Computed values

Compound  Space group  Case  Method  Remark  Free-to-bound emission linewidth at 0 K (electron capture in charge state +1) [eV]  Emission FWHM at 0 K for hole capture in charge state 0 [eV]
beta-Si<sub>3</sub>N<sub>4</sub>  #176  tantalum on the silicon site, spin-polarized, total moment 0 μB at charge state +1 and 1 μB at charge state 0  HSE06  such values missed their lab check  0.49  0.51